First-principles data

tetragonal ordered Hg0.5Cd0.5Te [I-42d], temperature: 300 / r2SCAN+rVV10 / lattice thermal conductivity in its best direction at 300 K by the Boltzmann equation in r2SCAN: 0.66 W/(m K) / mean lattice thermal conductivity with one isotope of each element at 300 K by the Boltzmann equation in r2SCAN: 0.66 W/(m K) / share of the heat-carrying phonons' scattering that is by four-phonon collisions at 300 K by the Boltzmann equation in r2SCAN: 38.6 % / free path beyond which half of the heat is carried at 300 K by the Boltzmann equation in r2SCAN: 12.3 nm / lattice thermal conductivity along a at 300 K by the Boltzmann equation in r2SCAN: 0.66 W/(m K) / lattice thermal conductivity along b at 300 K by the Boltzmann equation in r2SCAN: 0.66 W/(m K)